β-Si3N4(0001) with 6.0 NH2 and 6.0 NH per nm², reaction N-SiH2(NEt2)* + N2H4 → N-SiH2(NHNH2)* + HNEt2 (co-reactant's ligand exchange; following N-H* + SiH2(NEt2)2 → N-SiH2(NEt2)* + HNEt2; the grafted Si is bonded to one NH of the surface), 1.50 nm² cell
functional: r2SCAN+rVV10
remark: charges from the smooth valence density
Bader charge of the reacting Si atom at the transition state: 2.85 e
Bader charge of the reacting H atom at the transition state: 0.49 e

zinc-blende gallium(III) arsenide, Pt dopant on a Ga site, charge -2, spin 1/2, about Cs symmetry, nucleus: Ga with 4 As at 2.44 to 2.48 Å, 4.02 Å from the atom with the most spin, mean of 2 alike
functional: r2SCAN on HSE06 geometries
net spin on the atom (in its Voronoi cell): 0.018 electrons

amorphous GeS2, reaction Ge-S + NH3 → Ge-NH2 + H-S of one molecule with one Ge-S bond, at one 2.14 Å bond picked for a low transition state, with the attacked Ge bonded to 3 S, and the leaving S to 2 Ge at an angle of 100° to the bond
functional: rev-vdW-DF2 on r2SCAN+rVV10 geometries
remark: barely checked against measurements; a learned potential made the glass; probably about 0.2 eV too low, to judge by coupled cluster on molecules; the attacked bond doesn't fully break
transition-state energy (relative to the free gas and the empty glass): -0.17 eV
activation barrier (from the molecule's lowest state beside the bond): 1.55 eV

amorphous InGaZnO4 with a low mass density of 4.75 g cm⁻³, O atom (neighbours Ga at 1.92 Å (which has 4 O), Ga at 1.94 Å (5 O), Ga at 1.97 Å (4 O), In at 2.51 Å (5 O)), pristine, quenched model 1, 1 eV broadening, energies calibrated against the measured ZnO peak
functional: LAK with a full core hole on r2SCAN geometries
remark: not checked against measurements; a learned potential made the glass
peak cross-section of the O K-edge absorption (the only peak): 1.31 Mb

amorphous phase of In-Ga-Zn-O with 2:1:2 cation stoichiometry, O atom (neighbours Ga at 1.86 Å (which has 4 O), Zn at 2.00 Å (4 O), In at 2.19 Å (5 O), In at 2.57 Å (4 O); 2.23 Å from the defect) at an O vacancy (charge 0; the missing O was bonded to 2 In and 1 Ga; nearest metals In at 1.5 Å, In at 2.0 Å, Ga at 2.1 Å, Ga at 3.2 Å and Zn at 3.4 Å)
functional: LAK ΔSCF on r2SCAN geometries
remark: not checked against measurements; a learned potential made the glass
core-level O 1s binding-energy shift (relative to its element's mean in the defect-free film): -0.04 eV

In-Zn-O in the amorphous phase (In:Zn at. ratio 1:2), O atom (bonded to 2 In and 1 Zn; 1.52 Å from the defect) at interstitial H (charge -1; as a hydroxyl; nearest metals Zn at 2.3 Å, Zn at 2.5 Å, In at 2.6 Å, In at 2.6 Å and In at 2.8 Å)
functional: r2SCAN
remark: not checked against measurements; a learned potential made the glass; it may ionize in a larger cell; metals trap two of the electrons, and in HSE06 such forms are almost never as stable as charge +1; includes a lasting rearrangement of the glass; without the cell's charged background, about 0.2 eV higher per unit of positive charge; with the core hole its sign may differ
initial-state O 1s binding-energy shift (relative to its element's mean in the defect-free film): -0.28 eV
initial-state O 1s binding-energy shift (relative to the same atom without the defect): 0.43 eV

SiHCl3 adsorbed on Si-terminated tetragonal WSi2(112) precovered with 4.0 N(CH3)2 per nm², 1.24 nm² cell
functional: r2SCAN+rVV10//rev-vdW-DF2
remark: the same calculation in rev-vdW-DF2 missed its lab check on clean surfaces
adsorption energy (negative if bound): -0.39 eV
change in adsorption energy from the clean surface (positive if weaker): 0.02 eV

titanium disilicide (TiSi2) (Cmcm), Li dopant on a Si site, most stable of the symmetry-inequivalent sites
functional: r2SCAN
Bader charge of Li: 0.82 e
magnetic moment of Li: 0 μB
relaxation volume: 0.9 Å³
shortest Li-Si distance: 2.44 Å
shortest Li-Ti distance: 2.61 Å

hydroxylated m-HfO2(-111) with 2.3 terminal OH, 2.3 bridging OH and 2.3 H2O per nm², C atom (in C2H7N, which has no bond to the surface; bonded to 3 H and N; one of 2 alike) of reacted Hf(NMe2)4 (split into C6H19HfN3 (with H from the slab, on Hf and O) and C2H7N (with H from the slab, with no bond to the surface)), adsorbate coverage of 0.76 per nm²
functional: r2SCAN on r2SCAN+rVV10 geometries
remark: other products may be lower
Bader charge of C (ground state): 0.38 e
Bader charge of C (with the core hole, counting its charge): -0.74 e
adsorbate's gain of Bader electrons with the core hole (which overstates the charge transfer): 0.12
range of the initial-state C 1s shifts over the like atoms (highest less lowest): 0.09 eV

Ni-site La in amorphous Ni50Zr50, mean value over the sites sampled
functional: PBEsol on r2SCAN geometries
remark: not checked against measurements; a learned potential made the glass; only 2 sites gave a value
substitution energy (against bulk La and bulk Ni): 2.45 eV

trimolybdenum silicide (Mo3Si) (Pm-3n), unsupported (100) film with a thickness of 1.16 nm, made, slab of 9 atomic layers ending in molybdenum/silicon planes on both sides
functional: r2SCAN
remark: this method missed its lab check on elements' work functions
work function: 4.60 eV

amorphous In-Ga oxide (In:Ga = 1:5), O atom (neighbours Ga at 1.84 Å (which has 4 O), In at 2.13 Å (5 O), In at 2.18 Å (6 O); 2.51 Å from the defect) at an O vacancy (charge 0; the missing O was bonded to 1 In and 2 Ga; nearest metals Ga at 1.5 Å, Ga at 1.7 Å, In at 2.2 Å, Ga at 3.5 Å and Ga at 3.6 Å), 1 eV broadening, energy scale calibrated to ZnO's measured peak
functional: r2SCAN with half a core hole
remark: such values missed their lab check; a learned potential made the glass
onset of the O K-edge absorption (where the cross-section reaches 0.25 Mb): 531.60 eV
centroid of the O K-edge absorption (over 528 to 548 eV): 538.37 eV
peak energy of the O K-edge absorption (1st of 3 peaks): 533.7 eV
peak energy of the O K-edge absorption (2nd of 3 peaks): 535.7 eV
peak energy of the O K-edge absorption (3rd of 3 peaks): 539.7 eV

polar Pca2₁ phase of HfO2 with 6.25 cat.% Pr and compensating vacancies on 1.56% of O sites, zero pressure, single Hf30Pr2O63 SQS realization, uniform (no nucleation or domain walls) switching via Pbcm with through-plane O displacement past the cations
functional: HSE06 on r2SCAN+rVV10 geometries
remark: not checked against measurements
switching barrier: 180.5 meV per formula unit

atomic H adsorbed on Al/Sc-terminated Al3Sc(111) precovered with 10.3 H per nm², in-plane cell area 2.03 nm²
functional: r2SCAN+rVV10//rev-vdW-DF2
remark: the same calculation in rev-vdW-DF2 missed its lab check on clean surfaces
formation energy (against H2(g)): -0.08 eV

a-SiO2 surface at a coverage of 4.1 OH/nm², band of the antisymmetric C-H stretch of CH3 bonded to N (the higher in wavenumber of 2 such; 2 modes per cell) at the reacting site before the step O-H* + (O)2Hf(C5H5)(NMe2)* → (O)3Hf(C5H5)* + HNMe2 (earlier: HfCp(NMe2)3 binds at O-H and loses NMe2 as HNMe2, then the grafted group loses NMe2 as HNMe2 to another O-H), in-plane cell area of 1.5 nm²
functional: PBEsol
remark: one small patch, and a learned potential made the glass
mean length of the stretching bonds: 1.105 Å

purple gold (AuAl2) (Fm-3m), free-standing [100] NW (diameter 0.83 nm), 18-atom Al12Au6 repeat unit
functional: r2SCAN
share of the bulk's bonds lost in the ideal cut (bonds of up to 3.12 Å): 31 %
share of undercoordinated atoms in the ideal cut: 83 %